Simulation summary

[r2SCAN+rVV10] triclinic C₁₃H₁₅NO₄ [P1̄, #2]: m* of holes at 2° from the a-axis = 1.8 mₑ, hole mass 3° off the (010) normal = 13 mₑ
[DFT (r2SCAN)] monoclinic Gd₂SCl₄ [C2/c, #15]: absolute value of the nuclear quadrupole coupling constant of sulfur = 2.93 MHz, maximum sulfur nuclear quadrupole resonance (NQR) frequency = 1.48 MHz
[r2SCAN+rVV10] tetragonal Na₂Tl₃I₃Br₂ [I4/mmm, #139]: hole effective mass in the ab plane = 0.39 mₑ
[DFT (r2SCAN)] orthorhombic Nb₁₂IrIn₃ [Pmmm, #47]: nearest-neighbour spacing d(Nb–Nb) = 2.45 Å, d_NN(Nb–Ir) = 2.86 Å, d_NN(Nb–In) = 2.91 Å
[r2SCAN+rVV10] rhombohedral Y₈Ge₃Se₃S [R3̄m, #166]: Im ε_inter at ħω = 0.5 eV = 38, Im ε_inter at ħω = 0.75 eV = 20, Im ε_inter at ħω = 1 eV = 13, Im ε_inter at ħω = 1.25 eV = 14, Im ε_inter at ħω = 1.5 eV = 11, Im ε_inter at ħω = 2 eV = 11
[r2SCAN+rVV10] monoclinic La₆Pt₂Se₃S [C2/m, #12]: reflectance at a wavelength of 450 nm = 21 %, reflectance at a wavelength of 550 nm = 17 %, reflectance at a wavelength of 633 nm = 22 %, reflectance at a wavelength of 650 nm = 25 %
[DFT (r2SCAN)] SrLaAgZn [P4mm]: Sr 4d contribution to N(E_F) in states per eV per Sr atom = 0.75, La 5d contribution to N(E_F) in states per eV per La atom = 1.16, La 4f contribution to N(E_F) in states per eV per La atom = 0.14, Ag 4d contribution to N(E_F) in states per eV per Ag atom = 0.046, Zn 3d contribution to N(E_F) in states per eV per Zn atom = 0.012
[DFT (r2SCAN)] monoclinic Li₄MgGe₂S₇ [Cc, #9]: energy above the hull (EAH) = 0.0 meV/atom, cohesive energy per atom = 3.74 eV/atom, mass per unit volume = 2.43 g/cm³; vs experiment: Li4MgGe2S7 (monoclinic): density 2.446 g/cm³ (X-ray density)